r2SCAN+rVV10 gives the etch step Cl2(g) → 2 Cl (each on 1 Al) (Cl2 breaking its Cl-Cl bond) on clean Al(111) slab (1.10 nm^2 surface supercell) (remark: not checked against measurements) an E(product) − E(separated reactants) of -4.59 eV. rev-vdW-DF2 predicts that CH$_2$CHCH/PtSi(011), Si-terminated, axes b < a < c has a sum of net atomic Bader charges over the adsorbate of -1.25 e, a ΔWF on adsorption, 1.58 nm² per adsorbate of -0.37 eV and a largest harmonic frequency of the adsorbed species of 3030 cm-1.